DFT results

formula  symmetry  method  conduction-band effective mass [m_0]
ZnAlAsS  R3m, rhombohedral  r2SCAN+rVV10, without spin-orbit coupling, over all directions  0.21
Ag₃BiCl₆  R-3, rhombohedral  r2SCAN, over all directions  0.70